Calculated properties

Calculations on diffusion of the pair of substitutional Zn and a vacancy on Ru sites along the Σ5 (310)[001] symmetric tilt grain boundary in CsCl-type RuAl with PBEsol (remark: not checked against measurements) yield a ΔEm ([001]) of 1.69 eV. With HSE06 on HSE06+D3(BJ) geometries, we obtain for an S atom (bonded to 3 Mo at 2.38 to 2.40 Å; 2.2 Å from the defect's centre; 1.6 Å into the monolayer MoS2 from the interface) at an S vacancy with added 2 F (charge 0; 0.8 Å into the monolayer MoS2 from the interface) in a stack of monolayer MoS2 capped with amorphous SiO2 (remark: one small model of the interface) a ground-state IAO charge of S of -0.13 e. Calculations on an O atom (bonded to 2 In and 1 Ga; 3.99 Å from the defect) at interstitial H (charge +1; as a hydroxyl; nearest metals In at 2.4 Å, In at 2.4 Å, In at 2.8 Å, In at 2.9 Å and In at 2.9 Å) in amorphous In-Ga oxide (In:Ga = 3:1) with r2SCAN (remark: such values missed their lab check; a learned potential made the glass; the sign means little, as η is near 1) yield a ¹⁷O C_Q of 3.81 MHz and an EFG asymmetry parameter η of 0.95. With HSE06, we obtain for a near-interface H-decorated O_C defect in the polar-face SiO2/4H-SiC stack (distance from interface 1 4.2 Å, within 4H-SiC, (0001) Si-face in contact with SiO2) (remark: one site in one model; this method missed its lab check) an isotropic part of the 29Si hyperfine tensor at the atom with the largest spin, charge state +2 of -361.3 MHz. Calculations on the Hf-Si pair (Hf_La–Si_La) in A-type La2O3 (charge +2, at a 4-fold site of O, C1 but nearly Cs symmetry, local vibrational mode: the highest of 4 found about its light atoms, mainly a stretch of O-Si) with r2SCAN (remark: its lab check passed, but had no case like this) yield a harmonic frequency ω of 883 cm⁻¹, a wavenumber ν̃ in the harmonic approximation (Si-30 replacing Si-28 on the defect's Si site) of 869 cm⁻¹ and a harmonic wavenumber after ¹⁶O → ¹⁸O isotopic substitution of one oxygen atom 1.64 Å from the defect's silicon of 863 cm⁻¹. With r2SCAN+rVV10, we obtain for a wurtzite Al0.67Sc0.33N(0001) film sandwiched between two Pt(111) electrodes under short-circuit boundary conditions (8 cation planes thick, ordered alloy with zigzag chains of the rarer cation, fcc Pt strained to fit the film, abrupt single-domain model, with Hf in place of all the outermost cations at its top interface, polarized toward the top interface) (remark: not checked against measurements) an E⊥ in the film (normal to the film plane, negative if opposing P) of -3.3 MV/cm. With HSE06, we obtain for Gd on Ba's site in tetragonal BaTiO3 (P4mm) (remark: the perfect host is probably unstable at 0 K) a minimum Gd–O interatomic distance in charge state +1 of 2.34 Å, a Δr(Gd) from the lattice site, q = +1 of 0.47 Å, a minimum Gd–O interatomic distance in charge state 0 of 2.32 Å and a Δr(Gd) from the lattice site, q = 0 of 0.48 Å. With RPBE, we obtain for Pd solute at the (20-21)[1-210] symmetrical tilt grain boundary in hcp Ru (A = 0.72 nm² per solute) (remark: only its sign in r2SCAN was checked against measurements) a free-surface minus interface segregation energy per solute atom (Rice-Wang, negative = embrittling), with the most stable site on either fracture surface of -0.56 eV. Calculations on dissociative electron capture by gaseous Fe(CO)2(NO) to form the Fe(CO)2⁻ anion and neutral NO with CCSD(T)//ωB97X-D3(BJ) (remark: not checked against measurements; some of this molecule's thresholds have a large triples correction; a ground state's spin is unsure) yield a thermochemical onset at 0 K of 1.19 eV. Calculations on a Zn atom (neighbours O at 1.84, 1.87 and 1.92 Å; nearest metal Zn at 2.98 Å; 2.12 Å from the defect) at an O vacancy (charge +2; the missing O was bonded to 4 Zn; nearest metals Zn at 1.9 Å, Zn at 2.1 Å, Zn at 2.4 Å, Zn at 3.0 Å and Zn at 3.3 Å) in amorphous gallium-zinc oxide (1:2 Ga:Zn) with HSE06 ΔSCF on r2SCAN geometries (remark: not checked against measurements; a learned potential made the glass; without the cell's charged background, about 0.2 eV higher per unit of positive charge) yield a Zn 2p core-level binding energy shift relative to the Zn average in the defect-free film of 0.90 eV. With RPBE on rescaled r2SCAN geometries, we obtain for one additional H atom incorporated in an amorphous Ti42C17N41 matrix (in one cell, at the most stable site, with nearby atoms C 1.10, N 2.11, N 2.48 Å away, without zero-point energy) (remark: not checked against measurements; a learned potential made the glass) a solution energy per atom at the most stable site relative to H2 gas of -0.29 eV. With r2SCAN+rVV10 on rev-vdW-DF2 geometries, we obtain for an ordered monolayer of the amine C10H6F17N (R-NH2 → RNH2*, R = 1H,1H,2H,2H-perfluorodecyl) on bare WC(0001), ending in W (Γ = 2.73 molecules nm⁻², 1/cell) (remark: not checked against measurements) an average reaction energy per adsorbate (uncoated surface and gas as reference, negative = favourable) of -2.16 eV and a work function of the unfunctionalized surface of 5.15 eV. With PBEsol, we obtain for the band of the scissor of NH2 bonded to Si (one mode per cell) at the reacting site before the step N-H* + B2H6 → N-B2H5* + H2 on β-Si3N4(0001) surface terminated with 6.0 NH2 and 6.0 NH per nm² (supercell cross-section 1.5 nm²) (remark: not checked against measurements; rough, from few k-points) an in-plane IR intensity per cell (x + y) of 6.0 km/mol. With HSE06, we obtain for the Ga-Mg pair (Ga_Al–Mg_Al) in 2H-AlN (charge 0, spin 1/2, about Cs symmetry, nucleus: N with 4 Al at 1.89 to 1.90 Å, 2.9 Å from the atom with the most spin, mean of 2 alike) a nitrogen-14 hyperfine interaction tensor eigenvalue closest to zero of -0.33 MHz, an intermediate-magnitude principal value of the ¹⁴N hyperfine tensor of -0.37 MHz, a largest-magnitude principal value of the ¹⁴N hyperfine tensor of 8.82 MHz and a core-polarization contribution to the ¹⁴N isotropic hyperfine coupling constant of -2.94 MHz. With LDA, we obtain for rock-salt-structured CaO with Ca-site Mg substitution (1 in 16 f.u.) (all stresses zero, Im-3m, pseudo-cubic a ≤ b ≤ c) (remark: not checked against measurements) an a of 4.678 Å, a length of lattice vector b of 4.678 Å, a c of 4.678 Å and a volume per formula unit of 25.60 Å³. Calculations on the reaction Ir(CH2CHCHCH2)(Cp)* → Ir(Cp)* + CH2CHCHCH2* on Ir(211) precovered with 7.7 NH per nm² (cell cross-section 1.82 nm^2) with optB88-vdW//rev-vdW-DF2 (remark: the same calculation in rev-vdW-DF2 missed its lab check on clean surfaces' barriers; the barrier may be too high, as the path starts above the reactants' lowest state; any barrier to entering the layer is left out) yield an apparent activation barrier, referenced to the gas-phase reactant of -1.69 eV.